crystal  case  theory  remark  result
the gas-phase reaction TiMe(OMe)3 → TiMe(OMe)2 + OMe  -  a collision-limit estimate on CCSD(T)//PBE0-D3(BJ)  not checked against measurements  upper bound on log10(k∞/s⁻¹) at 200 °C -27.8; upper bound on log10(k∞/s⁻¹) at 300 °C -19.4; upper bound on log10(k∞/s⁻¹) at 400 °C -13.5
the gas-phase reaction MoO2F2 → MoOF2 + O  -  a collision-limit estimate on PBE0-D3(BJ)  not checked against measurements  upper bound on log10(k∞/s⁻¹) at 200 °C -47.8; upper bound on log10(k∞/s⁻¹) at 300 °C -36.3; upper bound on log10(k∞/s⁻¹) at 400 °C -28.2
the gas-phase reaction SOCl2 → SCl2 + O  -  a collision-limit estimate on ωB97M-V//PBE0-D3(BJ)  not checked against measurements  upper bound on log10(k∞/s⁻¹) at 200 °C -29.4; upper bound on log10(k∞/s⁻¹) at 300 °C -21.3; upper bound on log10(k∞/s⁻¹) at 400 °C -15.6
gas-phase reaction Ge(NMe2)2(OH)2 → Ge(NMe2)(OH)2 + NMe2  -  a collision-limit estimate on CCSD(T)//PBE0-D3(BJ)  not checked against measurements  upper bound on log10(k∞/s⁻¹) at 200 °C -15.1; upper bound on log10(k∞/s⁻¹) at 300 °C -9.0; upper bound on log10(k∞/s⁻¹) at 400 °C -4.6
gas-phase reaction SeMe(NMe2) → SeMe + NMe2  -  a collision-limit estimate on CCSD(T)//PBE0-D3(BJ)  not checked against measurements  upper bound on log10(k∞/s⁻¹) at 200 °C -3.6; upper bound on log10(k∞/s⁻¹) at 300 °C 0.3; upper bound on log10(k∞/s⁻¹) at 400 °C 3.0
gas-phase reaction InF3(NH3) → InF3 + NH3  -  a collision-limit estimate on PBE0-D3(BJ)  not checked against measurements  upper bound on log10(k∞/s⁻¹) at 200 °C 1.8; upper bound on log10(k∞/s⁻¹) at 300 °C 4.4; upper bound on log10(k∞/s⁻¹) at 400 °C 6.3
the gas-phase reaction V(NtBu)(OMe)3 → V(NtBu)(OMe)2 + OMe  -  a collision-limit estimate on r2SCAN-D4//PBE0-D3(BJ)  not checked against measurements  upper bound on log10(k∞/s⁻¹) at 200 °C -20.5; upper bound on log10(k∞/s⁻¹) at 300 °C -13.6; upper bound on log10(k∞/s⁻¹) at 400 °C -8.7
gas-phase reaction Ni(CO)3(PEt3) → Ni(CO)3 + PEt3  -  a collision-limit estimate on PBE0-D3(BJ)  not checked against measurements  upper bound on log10(k∞/s⁻¹) at 200 °C 2.7; upper bound on log10(k∞/s⁻¹) at 300 °C 5.7; upper bound on log10(k∞/s⁻¹) at 400 °C 7.7
gas-phase reaction Nb(NMe2)5 → Nb(NMe2)4 + NMe2  -  a collision-limit estimate on PBE0-D3(BJ)  not checked against measurements  upper bound on log10(k∞/s⁻¹) at 200 °C -1.2; upper bound on log10(k∞/s⁻¹) at 300 °C 2.5; upper bound on log10(k∞/s⁻¹) at 400 °C 5.1
gas-phase reaction Sb(NCO)3 → Sb(NCO)2 + NCO  -  a collision-limit estimate on PBE0-D3(BJ)  not checked against measurements  upper bound on log10(k∞/s⁻¹) at 200 °C -17.7; upper bound on log10(k∞/s⁻¹) at 300 °C -11.4; upper bound on log10(k∞/s⁻¹) at 400 °C -7.0
gas-phase reaction GaCl2(acac) → GaCl2 + acac  acac: acetylacetonato  a collision-limit estimate on ωB97M(2)//PBE0-D3(BJ)  not checked against measurements  upper bound on log10(k∞/s⁻¹) at 200 °C -27.9; upper bound on log10(k∞/s⁻¹) at 300 °C -19.4; upper bound on log10(k∞/s⁻¹) at 400 °C -13.4
the gas-phase reaction SnH2 → SnH + H  -  a collision-limit estimate on PBE0-D3(BJ)  not checked against measurements; spin-orbit coupling is treated only roughly  upper bound on log10(k∞/s⁻¹) at 200 °C -11.2; upper bound on log10(k∞/s⁻¹) at 300 °C -6.5; upper bound on log10(k∞/s⁻¹) at 400 °C -3.2
gas-phase reaction Zr(NMe2)(OH)3 → Zr(NMe2)(OH)2 + OH  -  a collision-limit estimate on PBE0-D3(BJ)  not checked against measurements  upper bound on log10(k∞/s⁻¹) at 200 °C -38.4; upper bound on log10(k∞/s⁻¹) at 300 °C -28.8; upper bound on log10(k∞/s⁻¹) at 400 °C -22.1
the gas-phase reaction BMe3(NMe3) → BMe3 + NMe3  -  a collision-limit estimate on PBE0-D3(BJ)  not checked against measurements; at the collision or kT/h limit  upper bound on log10(k∞/s⁻¹) at 200 °C 13.0; upper bound on log10(k∞/s⁻¹) at 300 °C 13.1
the gas-phase reaction B(OEt)3 → B(OEt)2 + OEt  -  a collision-limit estimate on ωB97M(2)//PBE0-D3(BJ)  not checked against measurements  upper bound on log10(k∞/s⁻¹) at 200 °C -40.9; upper bound on log10(k∞/s⁻¹) at 300 °C -30.0; upper bound on log10(k∞/s⁻¹) at 400 °C -22.4
gas-phase reaction Se(NEtMe)2 → Se(NEtMe) + NEtMe  -  a collision-limit estimate on ωB97M-V//PBE0-D3(BJ)  not checked against measurements  upper bound on log10(k∞/s⁻¹) at 200 °C 1.6; upper bound on log10(k∞/s⁻¹) at 300 °C 4.9; upper bound on log10(k∞/s⁻¹) at 400 °C 7.2
gas-phase reaction [LaH3]2 → 2 LaH3  -  a collision-limit estimate on r2SCAN-D4//PBE0-D3(BJ)  not checked against measurements  upper bound on log10(k∞/s⁻¹) at 200 °C -15.2; upper bound on log10(k∞/s⁻¹) at 300 °C -9.3; upper bound on log10(k∞/s⁻¹) at 400 °C -5.1
gas-phase reaction Ni(C2H4)(CO)3 → Ni(C2H4)(CO)2 + CO  -  a collision-limit estimate on r2SCAN-D4//PBE0-D3(BJ)  not checked against measurements  upper bound on log10(k∞/s⁻¹) at 200 °C 6.9; upper bound on log10(k∞/s⁻¹) at 300 °C 8.7; upper bound on log10(k∞/s⁻¹) at 400 °C 10.0
gas-phase reaction LaCp2(tBu) → LaCp2 + tBu  -  a collision-limit estimate on CCSD(T)//PBE0-D3(BJ)  not checked against measurements; a large T1 diagnostic  upper bound on log10(k∞/s⁻¹) at 200 °C -6.7; upper bound on log10(k∞/s⁻¹) at 300 °C -2.1; upper bound on log10(k∞/s⁻¹) at 400 °C 1.2
gas-phase reaction GaF3(py) → GaF3 + pyridine  py: pyridine  a collision-limit estimate on CCSD(T)//PBE0-D3(BJ)  not checked against measurements  upper bound on log10(k∞/s⁻¹) at 200 °C -1.1; upper bound on log10(k∞/s⁻¹) at 300 °C 2.2; upper bound on log10(k∞/s⁻¹) at 400 °C 4.5
the gas-phase reaction Sc(OMe)3 → Sc(OMe)2 + OMe  -  a collision-limit estimate on ωB97M-V//PBE0-D3(BJ)  not checked against measurements  upper bound on log10(k∞/s⁻¹) at 200 °C -33.9; upper bound on log10(k∞/s⁻¹) at 300 °C -24.8; upper bound on log10(k∞/s⁻¹) at 400 °C -18.4
the gas-phase reaction GaBr3(OMe2) → GaBr3 + Me2O  -  a collision-limit estimate on ωB97M-V//PBE0-D3(BJ)  not checked against measurements  upper bound on log10(k∞/s⁻¹) at 200 °C 7.5; upper bound on log10(k∞/s⁻¹) at 300 °C 9.3; upper bound on log10(k∞/s⁻¹) at 400 °C 10.6
gas-phase reaction ScCl3(NH3) → ScCl3 + NH3  -  a collision-limit estimate on r2SCAN-D4//PBE0-D3(BJ)  not checked against measurements  upper bound on log10(k∞/s⁻¹) at 200 °C 0.2; upper bound on log10(k∞/s⁻¹) at 300 °C 3.1; upper bound on log10(k∞/s⁻¹) at 400 °C 5.2
gas-phase reaction BH2(nPr) → BH2 + nPr  -  a collision-limit estimate on PBE0-D3(BJ)  not checked against measurements  upper bound on log10(k∞/s⁻¹) at 200 °C -27.5; upper bound on log10(k∞/s⁻¹) at 300 °C -19.4; upper bound on log10(k∞/s⁻¹) at 400 °C -13.8